amorphous InGaZnO4 (cooled at 3 K/ps), O atom (neighbours Zn at 1.99 Å (which has 4 O), Zn at 2.00 Å (4 O), Ga at 2.06 Å (5 O), In at 2.25 Å (5 O); 2.3 Å from the defect) at an O vacancy (charge +2; the missing O was bonded to 1 In, 1 Ga and 2 Zn; nearest metals Zn at 1.8 Å, Zn at 1.8 Å, Ga at 2.7 Å, In at 3.0 Å and Zn at 3.0 Å), 1 eV broadening, energy scale calibrated to ZnO's measured peak / LAK with a full core hole on r2SCAN geometries (remark: not checked against measurements; a learned potential made the glass; includes a lasting rearrangement of the glass) / O K-edge XAS peak cross-section (1st of 3 peaks) 1.08 Mb / oxygen K-edge photoabsorption cross section at peak 2 of 3 0.96 Mb / O K-edge XANES peak cross-section (peak 3 of 3) 0.50 Mb
amorphous In-Ga-Zn-O (In:Ga:Zn = 2:1:1), O atom (neighbours In at 2.06 Å (which has 5 O), In at 2.13 Å (6 O), In at 2.15 Å (5 O); 2.97 Å from the defect) at an O vacancy (charge +2; the missing O was bonded to 1 In and 2 Ga; nearest metals In at 2.1 Å, Ga at 2.6 Å, Ga at 2.7 Å, Zn at 3.2 Å and In at 3.3 Å), 1 eV broadening, energy scale calibrated to ZnO's measured peak / r2SCAN with half a core hole (remark: not checked against measurements; a learned potential made the glass) / O K-edge XAS peak cross-section (1st of 3 peaks) 0.91 Mb / oxygen K-edge photoabsorption cross section at peak 2 of 3 1.18 Mb / O K-edge XANES peak cross-section (peak 3 of 3) 0.47 Mb